r²SCAN+rVV10 run on Na(110)/Hf-terminated SrHfO3(101) (orthorhombic perovskite type) interface finished: spacing = 2.00 Å
r²SCAN+rVV10 run on Cr(110) on HfO2(101) (tetragonal zirconia structure) finished: spacing = 1.20 Å
r²SCAN+rVV10 run on hexagonal WSe2(0001) on top of rhombohedral Sb2Te3(0001) finished: work of separation = 0.28 J/m², shortest distance across = 3.65 Å, interface dipole = -0.01 eV
r²SCAN+rVV10 with HSE06 band edges run on orthorhombic PbZrO3(001) deposited on tetragonal BaHfN2(001) finished: valence offset (film less substrate) = -1.07 eV, conduction offset (film less substrate) = 0.32 eV
r²SCAN+rVV10 with HSE06 band edges run on tetragonal CuAlTe2(110) deposited on tetragonal GeO2(100) finished: valence offset (film less substrate) = 3.36 eV, conduction offset (film less substrate) = 1.72 eV
r2SCAN run on sulfur substitution for arsenic at the TiN(001)/In0.5Ga0.5As(001) interface, at a coverage of 1.44 × 10¹⁴ atoms cm⁻² (remark: the reference site may not be converged; an idealized interface; this method failed its lab check on Si and Ge) finished: segregation energy (from the interior of In0.5Ga0.5As) = -1.23 eV
r²SCAN+rVV10 with HSE06 band edges run on I4/mmm SrGa4(112) on R-3m CuCrO2(1-102) (remark: this method failed a lab check: a barrier's change between two metals on one substrate) finished: electron barrier = 1.91 eV, hole barrier = 1.35 eV
a dielectric-dependent hybrid + spin-orbit coupling run on CaTiO3/CaTi0.5Zr0.5O3 interface on CaTi0.5Zr0.5O3(001) finished: hole barrier from the first layer into the second = 0.373 eV, computed first layer's gap = 3.821 eV, computed second layer's gap = 4.841 eV
r2SCAN run on crystalline Nb3Mo in contact with HfO2, interfacial oxygen 7 nm⁻² (remark: a learned potential made the glass; this method failed its lab check) finished: effective work function = 3.964 eV
r²SCAN+rVV10 with HSE06 band edges run on ZrSiS/monolayer GaTe junction (remark: this method failed a lab check: a barrier's change between two contacts, against spectra) finished: electron barrier = 1.176 eV, hole barrier = 0.946 eV
r2SCAN run on Cr3Ga deposited on ZnO(0001) finished: interface energy = 2.05 J/m²
r²SCAN+rVV10 run on orthorhombic YGe3(010) on top of hexagonal TaB2(10-12) finished: work of separation = 3.64 J/m², shortest distance across = 2.22 Å, contact potential = 0.93 eV
r²SCAN+rVV10 run on cubic Li2Te(111) on top of TiO2(112) [I41/amd] finished: work of separation = 0.49 J/m², shortest distance across = 1.90 Å, interface dipole = -0.97 eV
a dielectric-dependent hybrid + spin-orbit coupling run on β-Al1.25In0.25Ga0.5O3/β-Al1.5In0.25Ga0.25O3 interface on β-Ga2O3(010) (remark: this method failed a lab check: barrier for holes) finished: hole barrier from the first layer into the second = 0.047 eV
r²SCAN+rVV10 run on Sn(100)/Ga2O3(010) (β-gallia structure) interface finished: spacing = 2.11 Å
r²SCAN+rVV10 with HSE06 band edges run on cubic HoTl(110) contact on cubic Ca3PN(110) (remark: this method failed a lab check: a barrier's change between two metals on one substrate; 4f levels left out) finished: electron barrier = 0.90 eV, hole barrier = 0.72 eV
r²SCAN+rVV10 run on cubic BaO(100) on top of cubic InSb(110) finished: work of separation = 0.51 J/m², shortest distance across = 2.13 Å, interface dipole = -2.38 eV
r2SCAN run on HfGa2 on InAlAs2(001) finished: interface energy = 0.78 J/m²
dielectric-dependent PBE0 run on amorphous Ti0.9Y0.1O1.95 on Si (remark: a learned potential made the glass; this method failed its lab check) finished: computed insulator gap = 4.659 eV
r2SCAN run on NiSi2 deposited on Si(111), with segregated In finished: interface energy = 0.65 J/m²
r²SCAN+rVV10 run on cubic Cs2TeCl6(110) on top of orthorhombic Sc2Se3(001) finished: work of separation = 0.34 J/m², shortest distance across = 2.71 Å, interface dipole = -1.02 eV
r²SCAN+rVV10 with HSE06 band edges run on cubic LaCd(110) contact on orthorhombic ScAlN2(110) [wurtzite (10-10)] (remark: this method failed a lab check: a barrier's change between two metals on one substrate) finished: electron barrier = 1.42 eV, hole barrier = 2.79 eV
r²SCAN+rVV10 run on monolayer GeS on 1T-TaSe2 finished: unrelaxed work of separation = 0.319 J/m², spacing = 3.183 Å, work function of the contact = 4.830 eV
r²SCAN+rVV10 with HSE06 band edges run on cubic LaB6(111) contact on orthorhombic Na3NpO6H2(010) (remark: this method failed a lab check: a barrier's change between two metals on one substrate) finished: electron barrier = 0.84 eV, hole barrier = 1.97 eV
r²SCAN+rVV10 run on Ir(111)/HfO2(111) (baddeleyite structure) interface (remark: this method failed a lab check: a work of adhesion's change between two substrates) finished: work of separation = 1.40 J/m², work of adhesion (at most twice the metal's surface energy) = 1.40 J/m², contact angle = 121 degrees
r²SCAN+rVV10 run on graphite/monolayer GaS junction finished: unrelaxed work of separation = 0.285 J/m², spacing = 3.413 Å, work function of the contact = 4.338 eV, change of vacuum level on adding the sheet = 0.201 eV
r²SCAN+rVV10 run on rhombohedral Ga2O3(0001) on top of trigonal CaMg2As2(0001) finished: work of separation = 1.86 J/m², shortest distance across = 2.00 Å, interface dipole = 0.25 eV
r2SCAN run on Nb3Pb deposited on GaN(000-1) finished: interface energy = 0.57 J/m²
r2SCAN run on ZrNi2Ga on 4H-SiC(000-1) finished: interface energy = 1.51 J/m²
r²SCAN+rVV10 run on cubic C(100) on top of hexagonal AgAlO2(11-20) finished: work of separation = 1.84 J/m², shortest distance across = 1.44 Å, interface dipole = 1.27 eV
r²SCAN+rVV10 run on cubic TaC(100) on top of cubic LuN(100) (remark: this method failed a lab check: work of separation) finished: work of separation = 1.03 J/m²
r²SCAN+rVV10 run on 2D heterostructure SiH/Bi2Se3 finished: binding energy = 8.60 meV/Å², spacing = 2.661 Å, interface dipole = -0.031 eV